Simulation summary

Formula  Space group  Method  Remark  Energy of mixing from Cs2SeS2 and Cs2SeTe2 in the Cmc21 structure [meV/atom]
Cs2SeTeS  Cc  rSCAN  doubtful: it includes the strain energy of another functional's geometry  20.39